Computed values

Crystal, Space group, System, Functional, Result, expt.
tetragonal Ni3Au2Zn3, "P-4m2, #115", uniaxial [001] strain of -1.5%, r2SCAN, a 3.775 angstrom; c lattice constant 7.413 angstrom; ρ 12.04 g/cc; average nearest-neighbour interatomic distance 2.621 angstrom; d_min(Au–first shell) 2.602 angstrom; distance from gold to the furthest atom in its first coordination sphere 2.690 angstrom, -
SrRuO3, P63mc, -, r2SCAN, a 5.554 angstrom; c lattice constant 5.076 angstrom; ρ 5.796 g/cc; average nearest-neighbour interatomic distance 2.095 angstrom; d_min(Ru–first shell) 1.979 angstrom; distance from ruthenium to the furthest atom in its first coordination sphere 2.002 angstrom, "SrRuO3 (orthorhombic, Pnma): density = 6.484 g/cm³"
monoclinic Pb4SSe2Te, "P2/m, #10", -, r2SCAN, a 7.621 angstrom; lattice parameter b 4.402 angstrom; c lattice constant 7.624 angstrom; ρ 7.896 g/cc; average nearest-neighbour interatomic distance 3.079 angstrom; β angle of the conventional unit cell 109.5 °, -
tetragonal ordered Cs0.5Rb0.5H, "P4/mmm, #123", -, PBEsol, a 3.631 angstrom; c lattice constant 7.274 angstrom; ρ 3.816 g/cc; average nearest-neighbour interatomic distance 3.128 angstrom; d_min(Cs–first shell) 3.185 angstrom; distance from cesium to the furthest atom in its first coordination sphere 3.185 angstrom, -
CsCl-type PdAl, -, uniaxial [111] strain of -0.5%, r2SCAN, a 3.049 angstrom; ρ 7.814 g/cc; average nearest-neighbour interatomic distance 2.630 angstrom; d_min(Al–first shell) 2.630 angstrom; distance from aluminum to the furthest atom in its first coordination sphere 2.644 angstrom; average transverse strain 0.130 %, "unstrained PdAl (CsCl type, Pm-3m): a = 3.049 Å (phase stable above 1128 K); unstrained PdAl (cubic, Pm-3m): density = 7.812 g/cm³ (phase stable above 1128 K, X-ray)"
orthorhombic Ag12CuAu, "Cmmm, #65", uniaxial [100] strain of -1%, r2SCAN, a 4.029 angstrom; lattice parameter b 28.68 angstrom; c lattice constant 4.094 angstrom; ρ 10.91 g/cc; average nearest-neighbour interatomic distance 2.848 angstrom; d_min(Au–first shell) 2.819 angstrom, -
trigonal Pb5SnS5Te, "P3m1, #156", -1% (0001) biaxial strain, r2SCAN+rVV10, a 4.094 angstrom; c lattice constant 23.12 angstrom; ρ 7.140 g/cc; average nearest-neighbour interatomic distance 2.856 angstrom; d_min(Sn–first shell) 2.998 angstrom; distance from tin to the furthest atom in its first coordination sphere 3.179 angstrom, -
trigonal InSnO3, "P-31m, #162", -2.4% (0001) biaxial strain, r2SCAN, a 5.358 angstrom; c lattice constant 6.751 angstrom; ρ 5.570 g/cc; average nearest-neighbour interatomic distance 2.008 angstrom; d_min(O–first shell) 1.973 angstrom; distance from oxygen to the furthest atom in its first coordination sphere 2.148 angstrom, -
triclinic PPbF7, "P-1, #2", -, r2SCAN+rVV10, a 4.549 angstrom; lattice parameter b 7.054 angstrom; c lattice constant 7.224 angstrom; ρ 5.671 g/cc; average nearest-neighbour interatomic distance 1.767 angstrom, -
β-InSe, -, +1% (0001) biaxial strain, r2SCAN+D3(BJ), a 4.061 angstrom; c lattice constant 16.84 angstrom; ρ 5.351 g/cc; average nearest-neighbour interatomic distance 2.654 angstrom; d_min(In–first shell) 2.654 angstrom; distance from indium to the furthest atom in its first coordination sphere 2.789 angstrom, "unstrained InSe (hexagonal, P63/mmc): density = 5.55 g/cm³; unstrained InSe (β, P63/mmc): a = 4, c = 16.62 Å (exfoliated flakes, X-ray diffraction)"
Hg2Cd3Te5, R3m, -, r2SCAN, a 4.648 angstrom; c lattice constant 56.79 angstrom; ρ 6.452 g/cc; average nearest-neighbour interatomic distance 2.843 angstrom, -
rhombohedral Ti3MoCu3, "R3m, #160", -, r2SCAN, a 2.781 angstrom; c lattice constant 46.12 angstrom; ρ 6.941 g/cc; average nearest-neighbour interatomic distance 2.637 angstrom, -
Sc4AgZn2In, R-3m, -, r2SCAN, a 4.834 angstrom; c lattice constant 23.68 angstrom; ρ 5.545 g/cc; average nearest-neighbour interatomic distance 2.902 angstrom, -
trigonal Pd3Nb2S8, "P-3m1, #164", -, r2SCAN+D3(BJ), a 7.205 angstrom; c lattice constant 6.898 angstrom; ρ 4.078 g/cc; average nearest-neighbour interatomic distance 2.290 angstrom, -
trigonal Cd2Mg6S5Te3, "P3m1, #156", +0.5% (0001) biaxial strain, HSE06, a 4.259 angstrom; c lattice constant 27.71 angstrom; ρ 3.486 g/cc; average nearest-neighbour interatomic distance 2.552 angstrom; d_min(Mg–first shell) 2.433 angstrom; distance from magnesium to the furthest atom in its first coordination sphere 2.798 angstrom, -
In2Ga2BAs5, R3m, -4.5% biaxial strain in the (0001) plane, r2SCAN, a 3.841 angstrom; c lattice constant 50.90 angstrom; ρ 5.780 g/cc; average nearest-neighbour interatomic distance 2.345 angstrom; d_min(As–first shell) 2.055 angstrom; distance from arsenic to the furthest atom in its first coordination sphere 2.627 angstrom, -